monoclinic HfO2 (No. 14), V_O-F_O complex, on the O site with 4 Hf neighbours at a mean 2.20 Å and the O site with 3 Hf neighbours at a mean 2.08 Å, net spin 0 μB at charge -1 and 1 μB at charge -2 by HSE06 (remark: a lower electronic state was found; such barriers missed their lab check, and real ones can be far lower) -> classical electron trapping barrier from configuration-coordinate potential energy curves, defect charge -1 before capture 0.13 eV